With HISS, we obtain for an As dangling bond (backed by two Ga and one As) with added OH near the interface of Al2O3 on As-terminated GaAs(001) (interface 2: GaAs(001)/Al<sub>2</sub>O<sub>3</sub>, lower GaAs face, As termination, 1.2 Å into GaAs) (remark: one site in one model; the site was built around H, so may be tight; a lower structure may be missing; the passivant doesn't stay bonded at the defect; the defect moves or rebonds away from this site; its depth differs with its charge; not checked against measurements) a ΔE<sub>pass</sub> vs. O<sub>2</sub> and H<sub>2</sub> molecules, Fermi level at the GaAs midgap (exothermic < 0) of -3.65 eV and a passivation energy E<sub>pass</sub> (H<sub>2</sub>O in, 1/2 H<sub>2</sub> out, negative = exothermic) at midgap Fermi level of GaAs of -0.90 eV.